crystal  space group  case  functional  result
titanium monosilicide  Cmmm  +1.6% biaxial (010) strain at constant perpendicular cell length  r2SCAN  DOS near E_F (about ±0.2 eV) 0.519 states/eV per atom; E_strain 7.759 meV/atom; avg. in-plane stress (+ = tension) 5.327 GPa
WMo  Cmmm  -  r2SCAN  DOS near E_F (about ±0.2 eV) 0.483 states/eV per atom; mean carrier speed at the Fermi energy 8.178 10⁵ m/s; ΔE (vs. Ama2 phase) -101.2 meV/atom
HfMo2TiO8  P2/m  -  r2SCAN+D3(BJ)  DOS near E_F (about ±0.4 eV) 0.301 states/eV per atom; electron spin polarization in an energy window around E_F 99.37 %; largest single-site spin moment (m_max) 1.048 μB
BaSrHf2O6  P4/mmm  -  SevenNet-0 (machine-learned potential)  E_form -3.41 eV/atom